| Crystal | Space group | System | Theory | Remark | Result |
|---|---|---|---|---|---|
| Ba-Ni-Pd compound Ba3NiPd5 | P-3m1, no. 164 | compare: mixture | DFT-LDA | - | LDA equilibrium volume 19.30 Å^3/atom; energy of formation ΔE_f (DFT-LDA) -0.538 eV atom⁻¹ |
| yttrium zirconium telluride YZr2Te3 | P-62m, no. 189 | - | r²SCAN+rVV10 | the magnetic order is undecided | magnetic moment 0.00 μ_B/atom |
| Rh2Pd3Bi4 | Pmmn | - | r²SCAN+rVV10 | - | formation enthalpy -0.20 eV atom⁻¹ |
| Ba11Ir3O18(O2)2 | C2221 | - | r2SCAN meta-GGA | - | energy gain ΔE of the spin-spiral (SS) state vs. the lowest collinear state 2.1 meV per magnetic atom; spin rotation per unit length along the spiral propagation direction 394 ° per nm; pitch length of the magnetic spiral 9 Å |
| BaSr5As3 | P-1 | - | r2SCAN meta-GGA | - | atomic volume 36.1 Å^3/atom |
| TiTaFe6 | R-3m | - | r2SCAN meta-GGA | - | ρ_calc 8.90 g/cm3; energy relative to competing phases 88 meV/atom; cohesive energy (E_coh) 5.10 eV atom⁻¹; DOS(E_F) 0.61 per eV per atom |
| NiGaTe2 | P3m1 | - | r²SCAN+rVV10 | - | ρ_calc 6.80 g/cm3; energy relative to competing phases 42 meV/atom; cohesive energy (E_coh) 3.53 eV atom⁻¹; DOS(E_F) 0.43 per eV per atom |
| iron indium oxide FeInO3 | Pna2_1, no. 33 | - | r2SCAN meta-GGA | - | largest atomic magnetic moment 3.74 μB; saturation magnetic polarisation J_s 0.00 T; energy gain of the FM state over the most stable alternative spin configuration -184 meV per magnetic atom |
| CrCoIrPdPtZn3 | P4/nmm | - | r2SCAN meta-GGA | - | atomic volume 13.6 Å^3/atom |
| CeMnFeB6 | Pbam | (111) surface | r2SCAN meta-GGA | - | WF 3.62 eV |
| Fe-Co compound Fe5Co2 | R-3m, no. 166 | - | r2SCAN meta-GGA | - | formation enthalpy -0.15 eV atom⁻¹ |
| ruthenium germanide Ru2Ge | Pnma, no. 62 | - | PBEsol+DMFT at 600 K with a fixed double counting | - | minimum of the magnetic-ion character at the VBM and at the CBM (DMFT, 0 if gapless or if the gap is set by a wide band) 0.00 % |
| manganese boride Mn23B6 | Fm-3m, no. 225 | - | PBEsol+DMFT at 600 K with a fixed double counting, paramagnetic | - | DMFT-calculated electronic gap of the paramagnet 0.0 eV; largest instantaneous local magnetic moment along one axis from DMFT 3.53 μB; largest PM-state long-lived site magnetic moment along one axis calculated with DMFT 3.29 μB |
| cobalt gallium germanide CoGaGe2 | P-3m1, no. 164 | - | r2SCAN meta-GGA | - | ρ_calc 7.13 g/cm3; energy relative to competing phases 47 meV/atom; cohesive energy (E_coh) 3.89 eV atom⁻¹; DOS(E_F) 0.28 per eV per atom |
| V-Mn compound VMn | Pm-3m, no. 221 | spin polarization neglected | r2SCAN meta-GGA | - | ρ_calc 7.57 g/cm3; cohesive energy (E_coh) 4.10 eV atom⁻¹; DOS(E_F) 0.24 per eV per atom |
| Sc2Re | I4/mmm | - | r2SCAN meta-GGA | - | formation enthalpy -0.05 eV atom⁻¹ |
| strontium iron gold sulfide Sr2FeAuS4 | Cmc2_1, no. 36 | - | r2SCAN meta-GGA | - | ρ_calc 4.41 g/cm3; energy relative to competing phases 82 meV/atom; cohesive energy (E_coh) 4.29 eV atom⁻¹ |
| gallium molybdenum oxide GaMoO4 | P2_1/c, no. 14 | - | r²SCAN+U | the magnetic order is undecided | largest atomic magnetic moment 0.59 μB |
| barium iron telluride BaFeTe3 | Amm2, no. 38 | - | r2SCAN meta-GGA | - | atomic volume 31.9 Å^3/atom |
| VCo4H5 | I4/m | - | DFT (PBEsol) | - | G 134 GPa; elastic modulus 340 GPa |
| Fe-Pt compound Fe5Pt2 | R-3m, no. 166 | - | r2SCAN meta-GGA | - | magnetic moment 2.28 μ_B/atom |
| gallium nitride Ga3N2 | P3m1, no. 156 | - | PET-MAD, harmonic, on a structure that the potential relaxed and DFT didn't | - | MLIP-predicted lowest ω_opt(Γ) (< 0 if imaginary) 8 1/cm; ω_max(Γ) (MLIP, no LO-TO splitting) 710 1/cm; lowest vibrational wavenumber among modes that double the unit cell (machine-learned force field, negative when imaginary) -70 1/cm; imaginary soft-mode frequency from an ML potential (most negative value, 0 if none) -70 1/cm; phonon ω_max (MLIP) 718 1/cm |
| Cu2Mo2S5 | P-3 | - | r²SCAN+rVV10 | - | calculated minimum direct band gap 0.93 eV |
| manganese aluminum silicide Mn5Al2Si3 | P4/m, no. 83 | - | r2SCAN meta-GGA | - | magnetic moment 0.00 μ_B/atom |
| Zr-V-Zn compound ZrVZn | P-4m2, no. 115 | - | r2SCAN meta-GGA | - | formation enthalpy -0.18 eV atom⁻¹ |
| lanthanum cobalt antimonide La2CoSb3 | P4/nmm, no. 129 | - | r²SCAN+rVV10 | - | calculated band gap 0.00 eV |
| SrIn2Ge6As2 | P-3m1, no. 164 | - | r2SCAN meta-GGA | - | atomic volume 25.3 Å^3/atom |
| Mg-Hf-Mn compound MgHfMn2 | P1, no. 1 | - | r2SCAN meta-GGA | - | atomic volume 17.6 Å^3/atom |
| Cd4AlPTe4 | P-42_1m, no. 113 | - | r²SCAN+rVV10 | - | formation enthalpy -0.51 eV atom⁻¹ |
| V-Ru-Ag compound V2RuAg | I4/mmm, no. 139 | - | r2SCAN meta-GGA | - | largest atomic magnetic moment 1.09 μB; saturation magnetic polarisation J_s 0.00 T; magnitude of the spin polarisation P at the Fermi energy 0.00 % |
| PNF2(0 1 0) surface | Cmc2_1, no. 36 | - | r²SCAN+rVV10 | - | surface formation energy 0.13 J m-2 |
| silver gallium iodide Ag3GaI4 | P1, no. 1 | - | r²SCAN+rVV10 | - | ρ_calc 5.77 g/cm3; energy relative to competing phases 43 meV/atom; cohesive energy (E_coh) 2.61 eV atom⁻¹; DOS(E_F) 0.05 per eV per atom |